compound	space group	case	functional	surface oxygen vacancy formation energy [eV]
cubic TiV₄O₁₂	No. 198	element: O	r2SCAN+U	0.15